According to vdW-DF-cx, Ge replacing Si (5-fold site) in LaIrSi3 in No. 107 (1-in-15 replacement) (remark: doubtful: it includes the strain energy of another functional's geometry) has a ΔE_sub of 0.23 eV. At the PET-OMat-S (machine-learned potential) level, a neutral Li-on-Mn antisite defect in LiMnAs in No. 129 (supercell size: 24 atoms, reference: pure elements) shows an E_form of -0.75 eV.